Task: estimate the RPBE//r2SCAN+rVV10 result for the reaction N-H* + SiHCl3 → N-SiCl3* + H2 (first ligand exchange) on β-Si3N4(0001) with 6.0 NH2 and 6.0 NH per nm² (1.50 nm² cell) (remark: r2SCAN+rVV10 missed its lab check on barriers).
Answer: forward barrier from the adsorbed state 1.37 eV, barrier height measured from the separated reactants 1.79 eV, backward activation energy from the adsorbed product complex 2.06 eV and overall barrier height including desorption, max(E_j − E_i) over all states i and later states j 1.79 eV

Q: What does rev-vdW-DF2//r2SCAN+rVV10 give for the reaction H2O → OH* + H* (dissociative adsorption) on bare Ir(111) (1.02 nm² cell) (remark: r2SCAN+rVV10 missed its lab check on barriers)?
A: The E_a (relative to the adsorbed state) is 0.83 eV, the E_TS − E(separated reactants) is 0.35 eV and the E_a,rev is 0.39 eV.

Task: estimate the rev-vdW-DF2//r2SCAN+rVV10 result for the etch step (*Ge)(*GeH)(*Si)Si(OH) + HF(g) + H2O(g) → (*GeH)(*Si)SiF(OH) + *GeH + H2O(g) (HF breaking the Si-Ge back bond, with H2O as the proton's relay) on Si0.5Ge0.5(100) surface with OH on the Si atom and H on the Ge atom of every dimer, on alternating sides of the dimer row (initial coordination shell of Si: O at 1.66 Å, Si at 2.36 Å, two Ge at 2.39 and 2.47 Å, rupture of the 2.39 Å bond, supercell area 1.22 nm²) (remark: r2SCAN+rVV10 missed its lab check on barriers; one random arrangement of the alloy).
Answer: forward barrier from the adsorbed state 1.77 eV, energy of the transition state with respect to the infinitely separated reactants 0.56 eV and backward barrier from the surface-bound products 1.60 eV

Q: What does rev-vdW-DF2//r2SCAN+rVV10 give for the reaction O-H* + SiMe3(OMe) → O-SiMe3* + MeOH (first ligand exchange) on α-cristobalite SiO2(101) with single silanols (one OH per surface Si) at 4.9 per nm² (1.63 nm² simulation cell) (remark: r2SCAN+rVV10 missed its lab check on barriers)?
A: The E_a (relative to the adsorbed state) is 1.30 eV, the E_TS − E(separated reactants) is 0.52 eV and the backward barrier from the adsorbed products is 1.69 eV.

Q: What does rev-vdW-DF2//r2SCAN+rVV10 give for the reaction [CH3O]* + Ru(EtCp)2 → EtCp* + [CH3O]Ru(EtCp) (Ru(EtCp)2 = bis(ethylcyclopentadienyl)ruthenium) at a full inhibitor layer of trimethoxy(propyl)silane (bound by Si(nPr)(OMe)3 → SiC5H13O2* + CH3O*; 1.7 per nm²) on clean TiN(100) (1.78 nm² periodic slab model) (remark: not checked against measurements; from a constrained structure, not a true saddle; its electronic state is in doubt)?
A: The activation energy E_a referenced to the adsorbed state is 6.25 eV.

Q: What does rev-vdW-DF2//r2SCAN+rVV10 give for the reaction Si-H* + GeH4 → Si-GeH3* + H2 on H-passivated Si(110) with a single H bonded to every outermost Si atom (1.25 nm² periodic slab model) (remark: r2SCAN+rVV10 missed its lab check on barriers)?
A: The activation energy E_a referenced to the adsorbed state is 2.20 eV and the energy of the transition state with respect to the separated reactants is 2.05 eV.

Task: estimate the HSE06-D3(BJ)//r2SCAN+rVV10 result for the reaction C2H5* → H* + C2H4(g) (β-hydride elimination; the group's β H atom goes to the Si atom that bore the alkyl) at two bonded surface atoms (Si-C2H5 and C-H) on 4H-SiC(11-20) with all other sites capped by H (1.07 nm² simulation cell) (remark: not checked against measurements).
Answer: barrier height 4.69 eV and backward barrier from the adsorbed products 3.30 eV

Q: What does HSE06-D3(BJ)//r2SCAN+rVV10 give for the reaction C4H12NOSi* + H2O → C4H13NOSi + OH* at a full inhibitor layer of bis(dimethylamino)dimethylsilane (bound by SiMe2(NMe2)2 + H* → SiC4H12N* + C2H7N; 1.7 per nm²) on amorphous HfO2 surface with an OH density of 6.7 nm⁻² (1.19 nm² periodic slab model) (remark: r2SCAN+rVV10 missed its lab check on layers' densities and losses; one patch of a glass that a learned potential made)?
A: The activation energy E_a referenced to the adsorbed state is 0.62 eV, the energy of the transition state with respect to the separated reactants is 0.02 eV, the E(adsorbed products) − E(separated reactants) is -0.01 eV, the reaction energy between isolated reactants and isolated products is 1.14 eV and the energy cost of desorbing the volatile by-product is 1.16 eV.

Task: estimate the RPBE//r2SCAN+rVV10 result for the etch step *NbO + *F → NbOF(g) (the Nb is an adatom, and takes F from the terrace) on Nb(110) with 3.3 F/nm² on the terrace (in-plane supercell area: 1.23 nm2) (remark: not checked against measurements; its electronic state is in doubt).
Answer: activation energy barrier 0.50 eV

Q: What does ωB97M-V//r2SCAN+rVV10 give for the etch step CH2F2(g) → CH2F (on 1 O and 1 Sr) + F (on 2 Sr) (CH2F2 breaking its C-F bond) on bare tetragonal SrTiO3(001), SrO-ended (1.21 nm² cell) (remark: not checked against measurements)?
A: The activation energy E_a, referenced to the adsorbed state is 2.13 eV, the E_TS − E_separated reactants is 1.59 eV and the reverse reaction barrier is 3.92 eV.

Task: estimate the rev-vdW-DF2//r2SCAN+rVV10 result for the reaction O-H* + SiH2(NEt2)2 → O-SiH2(NEt2)* + HNEt2 (first ligand exchange) on germanium (100)-(2×1) surface passivated with one OH and one H per dimer, OH groups in a line on one side of the dimer row (1.28 nm² simulation cell) (remark: r2SCAN+rVV10 missed its lab check on barriers; crowded by its periodic images).
Answer: E_a (relative to the adsorbed state) 0.40 eV, E_TS − E(separated reactants) -0.42 eV, backward barrier from the adsorbed products 0.77 eV and energetic span δE, max(E_j − E_i) with state j after state i, desorption included 0.40 eV

Task: estimate the rev-vdW-DF2//r2SCAN+rVV10 result for the etch step *MoO2 + *Cl → MoO2Cl(g) (the Mo is an adatom, and takes Cl from the terrace) on Mo(110) with 3.6 Cl/nm² on the terrace (in-plane supercell area: 1.12 nm2) (remark: not checked against measurements; a higher saddle may lie on the way).
Answer: activation energy barrier 0.58 eV and backward barrier from the adsorbed product state 0.18 eV